Computed values

| Formula | Space group | Case | Theory | Remark | CBM depth below vacuum [eV] |
|---|---|---|---|---|---|
| Eu2CN2Cl2 | C2/m, No. 12 | (100) slab, 14.2 Å thin film | HSE12 | - | 0.95 |
| MgC2 | - | (110)-oriented film, thickness t ≈ 14 Å | TASK | - | 3.51 |
| In2Al3PAs4 | Cm, No. 8 | (010) slab, 8.2 Å thin film | TM | - | 4.07 |
| KNa2CrO4 | I-42m | (100) surface, 11.5 Å film | r2SCAN+rVV10 | - | 3.80 |
| Sr2Ta2O7 | C2/m | (110) surface, 11.2 Å film | r²SCAN | - | 1.72 |
| Rb2LiAlF6 | P-3m1, No. 164 | (11-20) slab, 5.9 Å thin film | HSE06 | - | 1.22 |
| BaMoF6 | R-3m, No. 166 | (11-20) slab, 3.7 Å thin film | r2SCAN+D3(BJ)-ATM | - | 4.63 |
| Ag2TeO3 | P21/c | (001) surface, 3.6 Å film | r²SCAN | - | 2.59 |
| HfTaSi2C4 | P3m1, No. 156 | (11-20) slab, 6.5 Å thin film | r²SCAN | - | 3.18 |
| Sr3SeTe2 | Immm, No. 71 | (010) slab, 13.0 Å thin film | HSEsol | - | 2.37 |
| CuBiO3 | - | (001) film, about 13 Å thick (on the ordered crystal's own axes) | r²SCAN | - | 4.88 |
| NaTaOCl4 | C2/m, No. 12 | 2D sheet, number of layers: 2 | MVS | doubtful: the cells may differ in a second way, such as a distortion that only some of them made, so their differences needn't come from the stated change | 4.76 |
| Ca2MgSbBi | Cmc21, No. 36 | (100) slab, 9.4 Å thin film | N12-SX | - | 3.01 |
| Al2B2P3As | P3m1, No. 156 | (11-20) slab, 8.8 Å thin film | r²SCAN | - | 4.18 |
| SrLa2SnO6 | P21/c | (001) surface, 12.0 Å film | PBEsol | - | 3.18 |
| InGaS2 | Cm, No. 8 | 2D sheet, number of layers: 2 | mBEEF | doubtful | 3.61 |
| CaC4O4 | I41/amd, No. 141 | (110) slab, 7.3 Å thin film | r²SCAN | - | 3.43 |
| Mg2GeSe4 | I-42m, No. 121 | (101) slab, 15.7 Å thin film | r²SCAN | - | 4.26 |
| RbTlAu2I4 | I222 | (001) surface, 8.7 Å film | SCAN+rVV10 | - | 3.16 |
| Ba3Si2As4 | C2/c | (001) surface, 12.9 Å film | LDA | - | 2.83 |
| Pb4SnS5 | I4/m, No. 87 | (110) slab, 19.7 Å thin film | HISS | - | 3.39 |
| CsHgBiF6 | P312, No. 149 | (11-20) slab, 9.4 Å thin film | HSE06 | - | 2.93 |
| SrRuPF | P4/nmm, No. 129 | (100) slab, 4.0 Å thin film | HSE06 | - | 3.66 |
| Sr3Ga2O6 | I4/mmm, No. 139 | (101) slab, 11.3 Å thin film | r²SCAN | - | 3.08 |